Simulation summary

GGA-PBEsol gives tetragonal GdNi<sub>2</sub>P<sub>2</sub> (space group I4/mmm, No. 139) a current weighted mean free path at 300 K of 9.8 nm and a size of the currents spin polarisation of 0.0 %.
GGA-PBEsol predicts that dhcp Co (space group P63/mmc) has a current weighted mean free path at 300 K of 58 nm and a currents spin polarisation towards the majority of 89 %.
GGA-PBEsol predicts that tetragonal AlCo<sub>2</sub>Fe (space group P4/mmm, No. 123) has a current weighted mean free path at 300 K of 16 nm and a currents spin polarisation towards the majority of 72 %.
GGA-PBEsol gives tetragonal Fe<sub>4</sub>GaIr<sub>2</sub>Si (space group P-4m2, No. 115) a current weighted mean free path at 300 K of 17 nm and a currents spin polarisation towards the majority of 81 %.
GGA-PBEsol gives orthorhombic MnRh<sub>4</sub>Zn<sub>3</sub> (space group Pmmm, No. 47) a current weighted mean free path at 300 K of 11 nm and a currents spin polarisation towards the majority of -37 %.
GGA-PBEsol predicts that Fe5B2 (space group Cmmm) has a current weighted mean free path at 300 K of 8.3 nm and a currents spin polarisation towards the majority of 52 %.
GGA-PBEsol gives tetragonal MnNi<sub>6</sub>Zn (space group P4/mmm, No. 123) a current weighted mean free path at 300 K of 20 nm and a currents spin polarisation towards the majority of 55 %.
GGA-PBEsol gives tetragonal Ga<sub>2</sub>Mn (space group P4/mmm, No. 123) a current weighted mean free path at 300 K of 5.4 nm and a size of the currents spin polarisation of 0.0 %.